Computed values

cobalt metal (P6_3/mmc, no. 194), cleavage fracture along a (0001) sheet of C_i defects, 1 C per 4 primitive in-plane unit cells (planar density 4.78 × 10¹⁴ cm⁻²), electrically neutral cell, fracture plane between layers initially 1.98 Å apart
functional: GGA-PBEsol
remark: not checked against measurements
change in the rigid work of separation per C atom (from the pure crystal's): 0.50 eV
peak traction (in rigid separation): 42.6 GPa
relative change in the peak traction (from the pure crystal's): 17.5 %